First-principles data

Zr$_{6}$MoAg (#12), W replacing Mo (W$_{\mathrm{Mo}}$), 1 in 4
functional: DFT-HSE06
ΔE$_{sub}$: 0.5 eV

Mn$_{2}$FeGaC (#10), N replacing C (N$_{\mathrm{C}}$), 1 in 6
functional: DFT-PBEsol
remark: doubtful: it relaxed to a cell whose proportions differ from the given one's by over 8%
ΔE$_{sub}$: -1.1 eV

Zn$_{3}$Ta$_{2}$O$_{8}$ (#15), Cu replacing Zn (Cu$_{\mathrm{Zn}}$) (site 2 of 2), 1 in 6
functional: r2SCAN+D3(BJ)-ATM
ΔE$_{sub}$: 2.5 eV

TiTa$_{2}$Sb (#131), Hf replacing Ti (Hf$_{\mathrm{Ti}}$), 1 in 8
functional: LAK
remark: doubtful: it includes the strain energy of another functional's geometry
ΔE$_{sub}$: 0.2 eV

AuCu$_{4}$In (#216), Sn replacing In (Sn$_{\mathrm{In}}$), 1 in 4
functional: DFT-PBEsol
ΔE$_{sub}$: 0.1 eV

Al3P2As (Cmc21), Sn substituting for Al (site 2 of 3), 1 in 36
functional: DFT-PBEsol
ΔE$_{sub}$: 1.9 eV

Cu$_{2}$HgSiSe$_{2}$Te$_{2}$ (#5), S replacing Te (S$_{\mathrm{Te}}$), 1 in 8
functional: DFT-HSE06
ΔE$_{sub}$: -0.4 eV

Co$_{2}$NiAg (#139), Au replacing Co (Au$_{\mathrm{Co}}$), 1 in 18
functional: DFT-PBEsol
ΔE$_{sub}$: -0.2 eV

SnGe$_{2}$As$_{4}$ (#111), Pb replacing Sn (Pb$_{\mathrm{Sn}}$), 1 in 4
functional: DFT-HSE06
remark: doubtful: it includes the strain energy of another functional's geometry
ΔE$_{sub}$: 0.6 eV

Ta4NbN5 (Cm), Hf substituting for Ta (site 3 of 4), 1 in 12
functional: r2SCAN-L
remark: doubtful: it includes the strain energy of another functional's geometry
ΔE$_{sub}$: -0.3 eV

ordered VPtS$_{0.5}$Se$_{3.5}$ (#6), Te replacing Se (Te$_{\mathrm{Se}}$) (site 2 of 7), 1 in 14
functional: rVV10
ΔE$_{sub}$: 0.4 eV

ordered Sn$_{0.8}$Ge$_{0.2}$S$_{0.8}$Se$_{0.2}$ (#8), In replacing Sn (In$_{\mathrm{Sn}}$) (site 1 of 4), 1 in 12
functional: DFT-r2SCAN
remark: doubtful: it includes the strain energy of another functional's geometry
ΔE$_{sub}$: 0.0 eV